Calculated properties

dissociation step *Si(CH3)3(OH) → *Si(CH3)2(OH) + *CH3 on the (110) facet of Mo by harmonic transition-state theory on optB88-vdW//rev-vdW-DF2 (remark: the same calculation in rev-vdW-DF2 missed its lab check on barriers; the saddle is mainly another motion than the bond's breaking) → log10 of the forward rate constant in s⁻¹ at 200 °C 3.4, log10 of the forward rate constant in s⁻¹ at 300 °C 4.7, log10 of the forward rate constant in s⁻¹ at 400 °C 5.7, log10 of the reverse rate constant in s⁻¹ at 300 °C, per site at unit coverages -0.7, log10 γ at 300 °C, γ = reaction probability per gas-surface collision -2.8
a-InGaZnO (In:Ga:Zn = 1:2:1), O atom (bonded to 2 In and 1 Ga; 2.63 Å from the defect) at an O vacancy (charge +2; the missing O was bonded to 2 In and 1 Ga; nearest metals Ga at 2.0 Å, In at 2.0 Å, In at 2.9 Å, In at 3.4 Å and Ga at 3.5 Å) by LAK on r²SCAN geometries (remark: such values missed their lab check; a learned potential made the glass; includes a lasting rearrangement of the glass) → ¹⁷O NMR quadrupolar coupling parameter C_Q 5.35 MHz
ZrO2:(La,Mo) in the polar Pca2₁ phase, on 6.25% and 3.12% of cation sites respectively, stress-free, one quasi-random Zr29La2MoO64 cell by DFT-LDA (remark: not checked against measurements) → K_VRH 208 GPa, shear modulus (Voigt–Reuss–Hill average) 99 GPa
O diffusion toward the bulk at the Nb(110) surface, 1.6 O atoms/nm², from its most stable site on the surface to that up to 2.15 Å deep by RPBE on rescaled rev-vdW-DF2 geometries → effective barrier for the overall process, ZPE not included 1.88 eV
wurtzite-structure AlN with an overall cation-site Sc fraction of 41.7% and the dopants filling adjacent cation layers along c in turn, stress-free, Al28Sc20N48 cell by r²SCAN+rVV10 → mass density ρ 3.370 g/cm³, effective polar phonon frequency normal to the c axis 591 cm-1, effective polar-mode frequency along the c-axis 536 cm-1
oxygen-doped InP (F-43m) with a dopant concentration of 7.3×10²⁰ atoms/cm³ (3.7% of the phosphorus replaced), periodic array of neutral dopants, at the undoped r2SCAN+rVV10 lattice, no spin-orbit coupling by TASK on r²SCAN geometries (remark: not checked against measurements; its carriers are neither clearly free nor bound; the conduction band edge is ill-defined) → energy of the lowest split conduction-band-edge level in the doped crystal relative to the undoped edge -1.333 eV, fraction of conduction-band-edge spectral weight in the lowest of the split levels 29 %, doping-induced shift of the second-lowest level of the split conduction band edge 0.254 eV, CB-edge spectral weight in the 2nd-lowest split level 65 %
CH3N(CH3)CHC(CH3)(O)O on Cu(111) by optB88-vdW//rev-vdW-DF2 (remark: the same calculation in rev-vdW-DF2 missed its lab check) → reaction energy of formation from gaseous CH4, NH3, H2O and H2 5.47 eV
clean W(110), reaction MoOF4 → MoF4* + O* at a full inhibitor layer of butanethiol (bound by BuSH → C4H9* + S* + ½ H2; 2.7 per nm²), less one molecule per cell,, 1.48 nm² cell by r²SCAN+rVV10 (remark: not checked against measurements) → transition-state energy referenced to the reactants at infinite separation -4.00 eV, transition-state energy relative to the adsorbed state 0.06 eV, shift of the transition-state energy by the inhibitor, inhibited less uninhibited surface, each at its best site 0.27 eV, ΔE_r for forming the adsorbed products from the non-interacting reactants -4.25 eV